Calculated properties

With PBEsol ΔSCF on r²SCAN+rVV10 geometries, we obtain for a surface Sr atom (bonded to 8 O; 1.6 Å below the surface's top heavy atom; one of 8 alike) of hydroxylated tetragonal SrTiO3(001), SrO-ended, with 3.3 OH that bridge two Sr and 3.3 lattice OH per nm² (remark: its lab check passed, but had no case like this; the real surface's full reconstruction is left out; the surface is metastable, as it has a lower form) a core-level Sr 3d5/2 binding-energy shift (relative to the substrate's own line) of 0.60 eV.